hafnium(III) nitride (#225), random substitution of hafnium by aluminum, defect-to-lattice-site ratio 12.0:100, corresponding to 24% of the hafnium positions; r2SCAN on PBEsol geometries; approximate Hf share of the projected DOS at the Fermi level: 82 %; approximate N share of the projected DOS at the Fermi level: 17 %; approximate Al share of the projected DOS at the Fermi level: 1 %
MoOCl4 adsorbed on hydroxylated monoclinic HfO2(-111), with 2.3 terminal OH and 2.3 bridging OH per nm², coverage 0.76 per nm², intact; r2SCAN+rVV10 (remark: partly dissociated, with a bond stretched by over 18%; a bond of the surface opens); shortest Cl-Hf bond length between adsorbate and surface: 2.56 angstrom; shortest Mo-O bond length between adsorbate and surface: 1.83 angstrom; largest Δd(Mo-Cl) on adsorption: 0.482 angstrom; largest Δd(Mo-O) on adsorption: 0.016 angstrom
CH₃NH* → CH₃* + NH* on Al-terminated θ-CuAl₂(001); RPBE//rev-vdW-DF2 (remark: not checked against measurements); reaction energy E_rxn, non-interacting separate adsorbates: -0.95 eV
anatase (titanium(IV) oxide), Fe_Ti defect, charge +1, spin 3/2, about D2d symmetry, nucleus: O with 3 Ti at 1.93 to 1.97 Å, 4.24 Å from the atom with the most spin, mean of 8 alike; PBEsol on HSE06 geometries (remark: a lower, rearranged state exists); isotropic ¹⁷O HFCC: -0.14 MHz; A_dip(¹⁷O) (A∥ = A_iso + 2A_dip): -0.29 MHz; nuclear quadrupole coupling constant of ¹⁷O: -0.85 MHz; net spin within the atom's Voronoi cell: 0.004 electrons
tantalum(III) nitride (#187), WC-type, (11-22)[-1-123] shear, other stress components relaxed; DFT (r2SCAN); shortest Ta–N bond length at peak stress among bonds present in the unstrained crystal: 2.14 angstrom; length of the longest original Ta–N bond at the stress maximum: 2.42 angstrom
an adlayer of atomic H on Al-terminated Al3Ta(110), 1.4 nm² cell; RPBE//rev-vdW-DF2 (remark: not checked against measurements); adlayer formation energy per adsorbate at 0.7/nm², with gas-phase H₂ as the reference state: 0.14 eV; adlayer formation energy per adsorbate at 6.5/nm², with gas-phase H₂ as the reference state: -0.02 eV; adlayer formation energy per adsorbate at 8.6/nm², with gas-phase H₂ as the reference state: -0.04 eV; adlayer formation energy per adsorbate at 10.8/nm², with gas-phase H₂ as the reference state: -0.04 eV; adlayer formation energy per adsorbate at 12.9/nm², with gas-phase H₂ as the reference state: -0.04 eV
surface reaction SiClI* → SiCl* + I* on the Si-terminated PtSi(011) surface (axes b < a < c); rev-vdW-DF2; length of the breaking Si-I bond in the transition state: 2.96 angstrom; absolute value of the transition-state imaginary frequency, frozen slab: 22 cm-1; net Bader charge of the adsorbate at the transition state: 0.08 e; zero-point energy correction to the forward activation energy: -0.01 eV
an extra Sn atom in amorphous SiO2, Fermi level at mid-gap; DFT (r2SCAN) (remark: not checked against measurements; a learned potential made the glass); lowest-energy charge state: 1 e